Simulation summary

Crystal	Case	Method	Remark	Adiabatic electron affinity EA_ad [eV]	Negative-ion vertical detachment energy [eV]
gaseous IrCl	name: iridium monochloride	B2GP-PLYP-D3(BJ)//ωB97X-D3(BJ)	not checked against measurements; includes a large, rough spin-orbit shift; a ground state's spin is unsure	1.87	2.09